| formula | space group | theory | average distance from the S site to its first coordination shell [Å] |
|---|---|---|---|
| YNbS4 | C2/c | DFT-r2SCAN | 2.400 |